Computed values

| Formula | Space group | Case | Method | Result |
|---|---|---|---|---|
| ScPb2NbO6 | Amm2, orthorhombic | - | MACE-MPA-0 (machine-learned potential) | arithmetic mean of the Voigt and Reuss shear moduli 44.27 GPa; modulus of elasticity (Hill average) 114.6 GPa |
| Be3CdO4 | I-42m | on the lattice of Be3ZnO4 | PBE | arithmetic mean of the Voigt and Reuss shear moduli 81.30 GPa; modulus of elasticity (Hill average) 219.4 GPa; elastic modulus C11 339.0 GPa; elastic modulus C12 216.6 GPa; elastic modulus C13 200.8 GPa |